Computed values

amorphous In-Zn oxide (In:Zn = 1:3), Zn atom (bonded to 3 O; to 4 O without the defect; 3.00 Å from the defect) at an O vacancy holding two H (charge +2; as one H on metal and a hydroxyl; the missing O was bonded to 1 In and 3 Zn; nearest metals In at 1.9 Å, Zn at 2.2 Å, Zn at 2.2 Å, Zn at 2.3 Å and In at 3.3 Å); HSE06 on r2SCAN geometries (remark: such values missed their lab check; a learned potential made the glass); ⁶⁷Zn quadrupole coupling C_Q (eQV_zz/h): 43.1 MHz
a-GaZnO (Ga:Zn = 1:2), Zn atom (bonded to 4 O; 3.81 Å from the defect) at an O vacancy holding one H (charge -1; as H on metal; the missing O was bonded to 4 Zn; nearest metals Zn at 1.8 Å, Zn at 1.8 Å, Zn at 2.0 Å, Zn at 2.2 Å and Ga at 3.1 Å); LAK on r2SCAN geometries (remark: such values missed their lab check; a learned potential made the glass; it may ionize in a larger cell; metals trap two of the electrons, and in HSE06 such forms are almost never as stable as charge +1); ⁶⁷Zn quadrupole coupling C_Q (eQV_zz/h): -4.1 MHz
a-GaZnO (Ga:Zn = 1:5), Zn atom (bonded to 4 O; 3.33 Å from the defect) at an O vacancy holding two H (charge +2; as one H on metal and a hydroxyl; the missing O was bonded to 2 Ga and 1 Zn; nearest metals Ga at 1.7 Å, Zn at 2.0 Å, Ga at 2.9 Å, Zn at 3.0 Å and Ga at 3.3 Å); HSE06 on r2SCAN geometries (remark: such values missed their lab check; a learned potential made the glass; the sign means little, as η is near 1); ⁶⁷Zn quadrupole coupling C_Q (eQV_zz/h): -20.1 MHz
a-InZnO (In:Zn = 1:5), Zn atom (bonded to 4 O at 1.91 to 2.04 Å) (the lower in coupling of 2 such), defect-free, quenched sample 4; HSE06 on r2SCAN geometries (remark: such values missed their lab check; a learned potential made the glass); ⁶⁷Zn quadrupole coupling C_Q (eQV_zz/h): 16.3 MHz
a-GaZnO (Ga:Zn = 1:1), Zn atom (bonded to 4 O; 3.24 Å from the defect) at an O vacancy holding one H (charge +1; as H on metal; the missing O was bonded to 3 Ga; nearest metals Ga at 1.9 Å, Ga at 2.4 Å, Ga at 2.8 Å, Zn at 2.9 Å and Zn at 3.4 Å); LAK on r2SCAN geometries (remark: such values missed their lab check; a learned potential made the glass); ⁶⁷Zn quadrupole coupling C_Q (eQV_zz/h): 29.7 MHz
a-GaZnO (Ga:Zn = 2:1), Zn atom (neighbours O at 1.87, 1.94 and 2.01 Å; H at 1.63 Å; nearest metal Ga at 3.00 Å; 1.63 Å from the defect) at interstitial H (charge -1; as H on metal; nearest metals Zn at 1.6 Å, Zn at 1.7 Å, Zn at 2.8 Å, Ga at 3.0 Å and Zn at 3.1 Å); LAK on r2SCAN geometries (remark: such values missed their lab check; a learned potential made the glass; usually not the lowest form at this charge); ⁶⁷Zn quadrupole coupling C_Q (eQV_zz/h): -14.2 MHz; quadrupole asymmetry parameter η: 0.79
a-InZnO (In:Zn = 1:1), Zn atom (bonded to 4 O; 3.97 Å from the defect) at an O vacancy (charge +2; the missing O was bonded to 1 In and 2 Zn; nearest metals Zn at 2.0 Å, In at 2.1 Å, Zn at 2.4 Å, Zn at 3.4 Å and Zn at 3.4 Å); HSE06 on r2SCAN geometries (remark: such values missed their lab check; a learned potential made the glass; includes a lasting rearrangement of the glass); ⁶⁷Zn quadrupole coupling C_Q (eQV_zz/h): 18.4 MHz
amorphous oxide with a metal composition of In:Ga:Zn = 5:1:6, Zn atom (bonded to 4 O; 2.57 Å from the defect) at interstitial H (charge -1; as a hydroxyl; nearest metals Zn at 2.5 Å, Zn at 2.6 Å, Ga at 2.7 Å, In at 2.7 Å and In at 2.8 Å); LAK on r2SCAN geometries (remark: such values missed their lab check; a learned potential made the glass; it may ionize in a larger cell; metals trap two of the electrons, and in HSE06 such forms are almost never as stable as charge +1; includes a lasting rearrangement of the glass); ⁶⁷Zn quadrupole coupling C_Q (eQV_zz/h): -16.3 MHz